compound; system; method; remark; isotropic hyperfine parameter a for zirconium-91 [MHz]
baddeleyite (zirconium(IV) oxide); H–Al defect pair (H_i–Al_Zr), charge -1, spin 1/2, about C1 symmetry, nucleus: Zr with 7 O at 2.08 to 2.25 Å, 3.31 Å from the atom with the most spin; r2SCAN on HSE06 geometries; "hardly checked against measurements for such a metal; this charge is never the stable one; much of the isotropic part may be the PAW potential's error; the isotropic part is numerically unsure by about 3 MHz; the orbital term is left out, and may be large; the isotropic part lacks core polarization; in a test radical the isotropic part was over 25% off the all-electron value"; 21.6